Computed values

O migration at Ru(101̄0) (toward the bulk), O coverage 4.3 nm⁻² (3 per cell), least strongly bound atom, lowest-energy adsorption site → lowest-energy subsurface site (depth ≤ 2.15 Å), others stay on the surface by rev-vdW-DF2 (remark: not checked against measurements; rough, as the saddle is mainly a motion of other atoms; the saddle leads to a state with another adatom moved) -> ZPE-corrected barrier minus uncorrected barrier -0.02 eV, pre-exp. factor (300 °C) 6.8e+12 s⁻¹
Ti-for-Ni substitution at the (111) twin interface in MnP-type NiSi, solute coverage of one atom per 1.14 nm² by RPBE (remark: not checked against measurements; may depend strongly on the coverage; the cut leaves faces that lie above the crystal's plain ones) -> change in Griffith work of interfacial separation per solute atom (Rice-Wang, negative if embrittling), solute kept at the site where cleavage finds it 0.52 eV